Calculated properties

formula & space group & method & remark & elastic modulus C$_{13}$ [GPa] & elastic modulus C$_{33}$ [GPa] & elastic modulus C$_{44}$ [GPa] & polycrystalline Poisson's ratio ν (Hill average) & longitudinal acoustic velocity (polycrystalline average) [km s⁻¹] & polycrystalline shear wave velocity [km s⁻¹] \\
\hline
ordered CdSe$_{0.2}$Te$_{0.8}$ & I$\bar{4}$m2, no. 119 & r2SCAN & - & 36.56 & 52.54 & 20.02 & 0.349 & 3.295 & 1.588 \\
MgNa2SnSe4 & I-4 & HSE06 & doubtful: it relaxed to a cell whose proportions differ from the given one's by over 8% & 24.12 & 22.29 & 14.57 & 0.353 & 3.215 & 1.531 \\